At the MACE-MPA-0 (machine-learned potential) level, a neutral Hf-on-vanadium antisite defect (Hf_V) in Hf2VN3 [P-3m1, #164] (pure-element reservoirs, 24-atom supercell) shows an E_form of -1.37 eV.
According to r2SCAN, a neutral B-site vacancy (V_B) (site 6 of 8) in Fe5Co3B8 [Pm, #6] (pure-element reservoirs, 32-atom supercell) has an E_form of 0.98 eV.
At the MACE-MPA-0 (machine-learned potential) level, a neutral Ca vacancy in CaFe2Al3 [Cmcm] (24-atom cell, from the pure elements) shows an E_form of 2.03 eV.
At the r2SCAN+D3(BJ)-ATM level, a neutral Ba-site vacancy (V_Ba) (site 2 of 2) in BaSb [P-62m, #189] (Ba-rich limit, 36-atom supercell) (remark: doubtful: it includes the strain energy of another functional's geometry) shows an E_form of 4.52 eV.
According to r2SCAN, a neutral Ge-site vacancy (V_Ge) in LaZrGe [I4/mmm, #139] (pure-element reservoirs, 30-atom supercell) has an E_form of 3.52 eV.
According to SevenNet-l3i5 (machine-learned potential), a neutral Se-site vacancy (V_Se) (site 3 of 8) in ordered Sn0.5Ge0.5Se [Cm, #8] (pure-element reservoirs, 48-atom supercell) has an E_form of 1.75 eV.
At the r2SCAN level, a neutral Nb-on-Ti antisite defect (Nb_Ti) (site 4 of 5) in Ti5NbC2N4 [P3m1, #156] (pure-element reservoirs, 48-atom supercell) shows an E_form of 1.45 eV.
At the r2SCAN level, a neutral Cu-site vacancy (V_Cu) in Pt5Cu [Cmmm, #65] (Pt-rich limit, 36-atom supercell) shows an E_form of 0.60 eV.